Computed values

We ran r2SCAN+rVV10 on Y2CBr2 (space group R-3m) and found that its computed least direct gap is 1.19 eV.